According to HSE06 hybrid DFT, trigonal potassium strontium manganese chloride K3SrMn2Cl9 (P-3m1) has a magnitude of the largest Mn magnetic moment within atomic spheres of 4.44 μB.